Simulation summary

| Compound | Symmetry | Theory | Remark | Energy of mixing from Pd3Sn and Cu3Sn in the Pm-3m structure [meV/atom] |
|---|---|---|---|---|
| Cu5PdSn2 | I4/mmm | mBEEF | doubtful: it includes the strain energy of another functional's geometry | -21.31 |